{"formula": "In2Hf6N(0001) surface", "sg": "P-3m1, trigonal", "case": "film thickness 10.2 Å", "xc": "r2SCAN+SOC", "remark": "doubtful: it includes the strain energy of another functional's geometry", "surface energy [J m-2]": 1.88}
{"formula": "Au3Cu", "sg": "Pm-3m", "case": "(311) surface, 4.8 Å film", "xc": "DFT-HSE06", "remark": "doubtful: it includes the strain energy of another functional's geometry", "surface energy [J m-2]": 1.05}